Computed values

NbPdSi [Pnma], -1.2% biaxial strain in the (010) plane by r2SCAN+SOC (remark: doubtful: the average over energy may be far from the value at the Fermi level itself, and can even change the other way) -> density of states within about 0.4 eV of the Fermi level 0.529 states/eV per atom
monoclinic Na3Mn2BiO6 [C2/m, monoclinic] by HSE06 -> shortest distance from Na to its first shell of neighbours 2.258 Å, longest distance from Na to its first shell of neighbours 2.603 Å
tetragonal RuNiAl2 [P4/mmm, tetragonal] by HSE12 -> lowest optical phonon at the zone centre (negative if imaginary) 164.5 cm⁻¹
Cs2InBiI6 [Fm-3m], +3% biaxial strain in the (111) plane, other dimensions held by PET-OMAD-S (machine-learned potential) -> energy relative to the unstrained cell 4.060 meV/atom, mean in-plane stress, positive in tension 0.529 GPa